Calculated properties

PBEsol (partly with r2SCAN force constants) + T-matrix and Boltzmann transport gives the Sn_Al defect in wurtzite AlN (P6_3mc) (charge +1, no free-carrier scattering, 1e20 defects/cm³) (remark: the same calculation in r2SCAN missed its lab check on dopants that give free carriers; the defect's scattering is probably a little low) a κ_lat perpendicular to c at 300 K of 125 W m-1 K-1 and a lattice thermal conductivity along the c axis at 300 K of 126 W m-1 K-1.